DFT results

Compound, Symmetry, Case, Functional, Remark, Surface energy [J/m2], measured
TiCo, Pm-3m, "(110) surface, 6.2 Å film", DFT (r2SCAN), doubtful: it includes the strain energy of another functional's geometry, 2.25, -
cubic CsO4Cl, F-43m, "(001) surface, 8.1 Å film", revTPSS, doubtful: it includes the strain energy of another functional's geometry, 0.03, -
beta-PdBi₂, -, "(100) slab, slab thickness = 6.7 Å", DFT (r2SCAN), doubtful: it includes the strain energy of another functional's geometry, 0.56, -
AlInO₃, "C2/m, monoclinic", "(100) slab, slab thickness = 6.4 Å", SevenNet-l3i5 (machine-learned potential), -, 0.35, -
In₂BP₂As, "I4̄m2, tetragonal", "(100) slab, slab thickness = 5.7 Å", PET-MAD-S 1.6 (machine-learned potential), -, 0.65, -
rutile-type tungsten dioxide, -, "(100) slab, slab thickness = 12.3 Å", DFT-PBE, doubtful: it includes the strain energy of another functional's geometry, 1.64, -
ReCsN₂F₂, "C2/c, monoclinic", "(001) slab, slab thickness = 6.1 Å", PET-MAD-S 1.6 (machine-learned potential), -, 0.15, -
WTa, "Cmmm, orthorhombic", "(100) slab, slab thickness = 14.4 Å", EAM (force field), -, 2.65, -
D03 Fe3Co, Fm-3m, "(110) surface, 6.0 Å film", EAM (force field), -, 1.61, -
NiAs-type chromium monotelluride, "P6₃/mmc, hexagonal", "(112̄0) slab, slab thickness = 6.2 Å", DFT-PBE, -, 0.52, -
beta-gallium(III) oxide, "C2/m, monoclinic", "(100) slab, slab thickness = 17.9 Å", DFT (LDA), doubtful: it includes the strain energy of another functional's geometry, 0.81, -
ScYN₂, "P4/nmm, tetragonal", "(100) slab, slab thickness = 10.1 Å", DFT (r2SCAN), -, 2.38, -
SnCdSb₂, "R3m, rhombohedral", "(112̄0) slab, slab thickness = 4.6 Å", DFT-PBE, doubtful: it includes the strain energy of another functional's geometry, 0.26, -
NbS, P-6m2, "(11-20) surface, 4.9 Å film", DFT (r2SCAN), -, 1.04, -
BeSiP₂, "R3m, rhombohedral", "(112̄0) slab, slab thickness = 7.2 Å", r2SCAN+D3(BJ), doubtful: it includes the strain energy of another functional's geometry, 1.21, -
ZnCd₂Te₃, "I4̄m2, tetragonal", "(100) slab, slab thickness = 4.5 Å", PET-OMat-S (machine-learned potential), -, 0.16, -
Ni₂CaP₂, "I4/mmm, tetragonal", "(100) slab, slab thickness = 3.9 Å", DFT (r2SCAN), doubtful: it includes the strain energy of another functional's geometry, 1.18, -
cubic SrF2, Fm-3m, "(110) surface, 14.3 Å film", DFT-PBEsol, -, 0.58, "SrF2 (fluorite, Fm-3m): surface energy = 0.42 J/m² (controlled cleavage)"
Co₅Fe₂, "C2/m, monoclinic", "(100) slab, slab thickness = 4.1 Å", PET-OMat-S (machine-learned potential), -, 2.33, -
LiInSe2, Pna21, "(010) surface, 12.8 Å film", MACE-MPA-0+D3(BJ) (machine-learned potential), -, 0.56, -
LiRbS, "P4/nmm, tetragonal", "(100) slab, slab thickness = 8.7 Å", DFT-PBE, doubtful: it includes the strain energy of another functional's geometry, 0.40, -
In3Ga2Sb5, C2, "(100) surface, 15.1 Å film", DFT-PBEsol, -, 0.63, -
orthorhombic nickel monosilicide, "Pnma, orthorhombic", "(100) slab, slab thickness = 5.2 Å", DFT (r2SCAN), -, 2.32, -
Na₃Cl₂Br, "P6̄m2, hexagonal", "(112̄0) slab, slab thickness = 4.0 Å", DFT-PBE, -, 0.15, -
SbVTe₄, "Pmn2₁, orthorhombic", "(100) slab, slab thickness = 7.2 Å", PW91, doubtful: it includes the strain energy of another functional's geometry, 0.08, -
Pb₂Pd, "I4/mcm, tetragonal", "(101) slab, slab thickness = 9.1 Å", DFT-PBE, -, 0.49, -
PbSnSeTe, R3m, "(11-20) surface, 6.6 Å film", DFT-PBEsol, -, 0.45, -
Th2S3-type titanium sesquioxide, -, "(100) slab, slab thickness = 7.9 Å", DFT-PBE, -, 1.43, -
HgCdTe₂, "R3m, rhombohedral", "(112̄0) slab, slab thickness = 6.9 Å", WC, doubtful: it includes the strain energy of another functional's geometry, 0.29, -
ScInN2, R-3m, "(11-20) surface, 4.9 Å film", DFT-PBEsol, -, 2.35, -
C14 Mg2Y, P63/mmc, "(10-10) surface, 10.4 Å film", PET-MAD-S 1.6 (machine-learned potential), -, 0.99, -
rutile germania, -, "(100) slab, slab thickness = 11.0 Å", PBE+D3(BJ), -, 1.17, -